First-principles data

Within r2SCAN+D3(BJ)-ATM, the (100) YAgS2 surface in C2, no. 5 (6.6 Å slab) is found to have a surface energy of 0.71 J/m2.

the (100) CaAlSi surface in I4_1md, no. 109 (4.2 Å slab) was studied in LDA, where its electron affinity equals 3.20 eV.

NbPd4 in I4/m, no. 87 was studied in vdW-DF3-opt2, where its density of states within about 0.2 eV of the Fermi level equals 0.775 states/eV per atom.

Within r2SCAN, Pt substituting for Au in NbAu2 in Cmcm (1 in 24) (remark: doubtful) is found to have a substitution energy of -1.10 eV.

Within HSE06, the Mo_Si defect in Si2N2O (disilicon dinitride oxide) in Cmc2_1, no. 36 (substitution level 1/24) is found to have a lattice constant a of 8.963 Å, a lattice constant b of 5.521 Å, a lattice constant c of 4.876 Å, a mean distance from the doped site to its 4 nearest neighbours of 1.930 Å and a change in volume per atom of 1.476 %.

A neutral C vacancy in VW3CN3 in P3m1 (32-atom cell) was studied in HISS+SOC, where its density of states within about 0.4 eV of the Fermi level equals 0.314 states/eV per atom.

The Cr_In defect (site 1 of 2) in bixbyite indium sesquioxide in Ia-3, no. 206 (substitution level 1/16) was studied in PBEsol+DMFT, where its largest lasting moment of a d shell in the paramagnet equals 2.967 μB and its largest instantaneous moment of a d shell equals 3.095 μB.

The (10-10) surface of Ni2Si in P-62m (22.1 Å film) was studied in PBEsol, where its surface energy equals 2.37 J/m2.

Within PBEsol, Br substituting for Cl in a sheet of ScOCl (1 in 8) is found to have an ionization energy of 7.87 eV.

Within PBEsol, the V_Ga^× defect in TiNbGaC in P-3m1, no. 164 (32-atom simulation cell) is found to have a density of states within about 0.4 eV of the Fermi level of 0.439 states/eV per atom.

Within BEEF-vdW, a (110) slab of MgCu2In (ca. 11 Å thick, outermost copper exchanged for silver) is found to have a calculated band gap of 0.00 eV.

A (100) slab of BeCN2 (≈9-Å-thick layer with the outermost C substituted by Ge, indices in the ordered crystal's lattice basis) was studied in HSE06, where its ionization energy equals 5.32 eV.